Calculated properties

Q: What does r2SCAN+D3(BJ) give for Rh7CuNb8 in Fmmm (close pair)?
A: The density of states within about 0.4 eV of the Fermi level is 0.801 states/eV per atom and the interaction energy of the pair (negative for attraction) is 0.058 eV.

Task: estimate the WC result for a neutral Ti antisite on the Cr site in RhCrTi2 in P4/mmm (32-atom cell).
Answer: density of states within about 0.4 eV of the Fermi level 0.825 states/eV per atom

Q: What does TASK give for Ca substituting for Sn in NiAs-type IrSn in P63/mmc (2.78% Ca)?
A: The density of states within about 0.4 eV of the Fermi level is 0.355 states/eV per atom.

Q: What does PBEsol give for F substituting for N in RuN2 in Pnnm (1 in 16)?
A: The density of states within about 0.4 eV of the Fermi level is 0.393 states/eV per atom.